First-principles data

PET-MAD-S 1.6+D3(BJ) (machine-learned potential) gives trigonal Zr2TiS4Se2 in P3m1 a shear modulus (Hill average) of 23.43 GPa, a Young's modulus (Hill average) of 57.28 GPa, an elastic constant C11 of 124.1 GPa, an elastic constant C12 of 20.02 GPa, an elastic constant C13 of 9.86 GPa and an elastic constant C33 of 36.18 GPa.

PBEsol+SOC predicts that Ru2Mn in P-3m1 (remark: not the ground state) has a density of states within about 0.2 eV of the Fermi level of 1.374 states/eV per atom, a largest spin moment on one atom of 2.489 μB and a largest orbital moment on one atom, in size of 0.043 μB.